Simulation summary

* Pb2CuO2F2 (Fmmm): DFT (r2SCAN) theoretical band gap E$_g$ 0.00 eV
* CaYO2Cl (C2/m), (010) surface, 5.9 Å film: hybrid DFT (HSE06) theoretical band gap E$_g$ 4.69 eV
* HfPd$_2$Cu (Pmmn): DFT (r2SCAN) theoretical band gap E$_g$ 0.00 eV
* SnGe$_4$Se$_2$Te$_3$(11-20) surface (R3m), 4.1 Å thick layer: hybrid DFT (HSE06) theoretical band gap E$_g$ 1.24 eV